Computed values

Formula; Symmetry; experiment; Method; Remark; Result
ScCuO; P-3; -; r2SCAN; -; ΔE_f -2.11 eV atom⁻¹
VWSn2; P-3m1; -; r2SCAN; -; volume 24.0 A^3/atom
TiTeF8; P21; -; r²SCAN+rVV10; -; magnetization M 0.00 μB per atom
Cs3LiGe4; Pnma; -; r2SCAN; -; "density ρ 4.06 g/cc; energy relative to competing phases -7 meV per atom; atomisation energy per atom 2.73 eV atom⁻¹"
(210)-oriented Pd12VY3 surface; Im-3m; -; r2SCAN; -; specific surface energy 1.80 J/m^2
ZnPtSi; F-43m; -; r2SCAN; -; magnetization M 0.00 μB per atom
BiVO4; P21/m; BiVO4 (pucherite, Pbcn): density 6.57 g/cm³ (calculated from X-ray cell); r2SCAN; -; "density ρ 6.68 g/cc; energy relative to competing phases 79 meV per atom; atomisation energy per atom 5.09 eV atom⁻¹"
(101)-oriented TbAg8K5F32 surface; P422; -; r2SCAN; perhaps lowered by a distortion; specific surface energy 0.32 J/m^2
Ni3La4Ca2N6; Immm; -; r2SCAN; -; B_0 102 GPa
BeCoW; Cmcm; -; r2SCAN; with spin-orbit coupling; energy relative to competing phases 37 meV per atom
Ru3CoAs8; P2/m; -; r2SCAN; -; B_0 152 GPa
NO2; Pnma; -; HSE06; -; calculated band gap 2.90 eV